- gas-phase ion-pair formation e⁻ + MoEtCl → MoEt⁺ (rearranged) + Cl⁻ + e⁻: PBE0-D3(BJ)//ωB97X-D3(BJ) (remark: not checked against measurements) minimum energy thermochemically required for the reaction at 0 K 7.51 eV
- gas-phase dissociative electron attachment e⁻ + GeHMe2Cl → GeHMe2⁻ + Cl: ωB97M-V//ωB97X-D3(BJ) (remark: not checked against measurements) minimum energy thermochemically required for the reaction at 0 K 3.11 eV
- gas-phase dissociative electron attachment e⁻ + InCl2(OSiMe3) → InCl(OSiMe3)⁻ + Cl: r2SCAN-D4//ωB97X-D3(BJ) (remark: not checked against measurements) minimum energy thermochemically required for the reaction at 0 K 0.57 eV
- gas-phase dissociative ionization e⁻ + SnHEt3 → SnHEt2⁺ + C2H5 + 2 e⁻: ωB97M-V//ωB97X-D3(BJ) (remark: not checked against measurements) minimum energy thermochemically required for the reaction at 0 K 9.24 eV